Simulation summary

Formula, Space group, System, Functional, Remark, Substitution energy [eV]
LuAl3O6, R3, "Hg substituting for Al (site 1 of 3), 1 in 12", PBE+D3, doubtful: it includes the strain energy of another functional's geometry, 8.50